Computed values

Compound & Space group & Functional & Long-wavelength index of refraction & High-frequency relative permittivity & 589 nm refractive index & Long-wavelength birefringence & Double refraction for 589 nm light & Absorption threshold for vertical transitions at α = 1 μm⁻¹ [eV] \\
\hline
NbSeSBr2 & P-1 & r²SCAN+rVV10 shifted to the HSE06 gap & 2.53 & 6.40 & 2.74 & 0.161 & 0.242 & 2.48 \\
C26H26Br2N4O2 & P-1 & r²SCAN+rVV10 shifted to the HSE06 gap & 1.90 & 3.62 & 1.80 & 0.677 & 0.779 & 1.86 \\